Sc3Ru2Au (P4/mmm, #123) | MGGAC | N(E) within ~0.2 eV of EF 0.376 states/eV per atom
TaSn3S4Se4 (P2/m, #10), iodine substituting for selenium (next to 3 Sn), 1 out of 8 | SevenNet-l3i5 (machine-learned potential) (remark: doubtful: it includes the strain energy of another functional's geometry) | substitution energy E_sub -0.06 eV
ScAl2Si (I-4m2, #119), lead substituting for silicon, x_Pb = 11.1% | r²SCAN | unit-cell parameter a 3.914 angstrom | c lattice constant 8.778 angstrom | average distance from the impurity site to the 12 nearest atoms 2.988 angstrom | relative change in volume per atom 2.653 %
CaH2PbO2Br2 (Cm), S substituting for O (3-fold site), 1 in 8 | OFR2 (remark: doubtful: it includes the strain energy of another functional's geometry) | substitution energy E_sub 2.85 eV
Ge4SiC (I-4m2, #119), antimony substituting for germanium (next to 2 C and 2 Ge), 1 out of 20 | GGA-PBEsol | substitution energy E_sub 0.64 eV
Fr2RbLuF6 (Fm-3m, #225) | GGA-PBEsol | electron effective mass 0.40 m_e
Zr4AgZn (P4/mmm), (110) surface, 6.9 Å film | GGA-PBEsol | work function φ 4.06 eV
Nb2Ru6B (Fm-3m, #225), (1 1 1) surface plane, 13.6 Å thick film | r²SCAN | specific surface energy 2.85 J m-2